{"compound": "NbVI6", "space_group": "P-31m", "method": "PBEsol+DMFT", "highest long-lived on-site d-electron moment in the paramagnetic (PM) phase [μ_B]": 2.853, "largest equal-time local magnetic moment of any d shell [μ_B]": 3.050}
{"compound": "Y2Co2Ga", "space_group": "P4/mbm", "system": "neutral Ga-on-Co antisite, 30-atom cell, from the pure elements", "method": "BEEF-vdW", "remark": "doubtful: it includes the strain energy of another functional's geometry", "E_form [eV]": -0.59}
{"compound": "InCr4NiSe8", "space_group": "F-43m", "method": "HSE06", "remark": "doubtful", "largest on-site spin moment [μ_B]": 3.132}
{"compound": "Zr6NbRh5", "space_group": "Immm", "system": "(001) surface, 13.7 Å film", "method": "HSE06", "electron work function [eV]": 4.04}
{"compound": "Cd2ZnSe3", "space_group": "P31m", "system": "(10-10)-oriented surface, d_slab = 18.8 Å", "method": "HISS", "electron affinity χ [eV]": 4.12}
{"compound": "InYAl2N4", "space_group": "P3m1", "system": "neutral yttrium-site vacancy (V(Y)), 32-atom supercell, +3% in-plane biaxial strain, (0001)-oriented in the ordered crystal's frame", "method": "PBEsol", "remark": "doubtful", "net μ_spin per cell [μ_B]": 3.006}
{"compound": "La2O", "space_group": "P4/mmm", "system": "substitutional carbon impurity at the oxygen site (C(O)), 1 in every 8 substituted", "method": "r2SCAN", "density of states within about 0.4 eV of the Fermi energy [states/eV per atom]": 0.845}
{"compound": "ScIBr", "space_group": "P2_1/m", "system": "nanosheet, number of layers: 4", "method": "r2SCAN", "remark": "doubtful: the cells may differ in a second way, such as a distortion that only some of them made, so their differences needn't come from the stated change", "density of states within about 0.2 eV of the Fermi energy [states/eV per atom]": 0.678}
{"compound": "LaMn2SiN", "space_group": "Cmcm", "system": "(100)-oriented surface, d_slab = 7.6 Å", "method": "HSE06", "remark": "not the ground state; doubtful: it includes the strain energy of another functional's geometry", "surface energy γ [J m⁻²]": 1.52}
{"compound": "mullite-type Bi2Al4O9", "system": "substitutional ruthenium impurity at the bismuth site (Ru(Bi)), 1 in every 4 substituted", "method": "PBEsol+DMFT", "highest long-lived on-site d-electron moment in the paramagnetic (PM) phase [μ_B]": 0.953, "largest equal-time local magnetic moment of any d shell [μ_B]": 1.361}
{"compound": "Ra2ZrSnO6", "space_group": "Fm-3m", "system": "substitutional potassium impurity at the radium site (K(Ra)), 1 in every 8 substituted", "method": "RS-DDH", "remark": "doubtful", "net μ_spin per cell [μ_B]": 1}
{"compound": "Rh2Ni", "space_group": "P-3m1", "system": "(10-10)-oriented surface, d_slab = 9.1 Å", "method": "PBEsol", "magnetic moment [μB per atom]": 0.28}
{"compound": "Hf3ZrC2Sn2", "space_group": "P3m1", "system": "(11-20) surface, 6.6 Å film", "method": "PBEsol", "electron work function [eV]": 3.53}
{"compound": "Ga6Te3SeS2", "space_group": "Cm", "system": "nanosheet, 1-layer", "method": "r2SCAN+rVV10+SOC", "remark": "doubtful: it includes the strain energy of another functional's geometry", "E_form [eV atom⁻¹]": -0.50}
{"compound": "Nb2CN", "space_group": "Cmc2_1", "system": "(110)-oriented surface, d_slab = 12.4 Å", "method": "LDA", "density of states within about 0.2 eV of the Fermi energy [states/eV per atom]": 0.529}
{"compound": "HfTiS2Se2", "space_group": "P2/m", "system": "substitutional indium impurity at the titanium site (In(Ti)), 1 in every 4 substituted", "method": "r2SCAN+D3(BJ)", "density of states within about 0.4 eV of the Fermi energy [states/eV per atom]": 0.251}